| Compound | Symmetry | System | Functional | Atomic spin population (Voronoi partitioning) [electrons] |
|---|---|---|---|---|
| diamond cubic Si | Fd-3m | Zn on Si's site next to a vacancy of Si, charge -2, spin 1, about C3v symmetry, nucleus: Si with 4 Si at 2.35 to 2.37 Å, 2.37 Å from the atom with the most spin, mean of 6 alike | PBEsol on HSE06 geometries | 0.039 |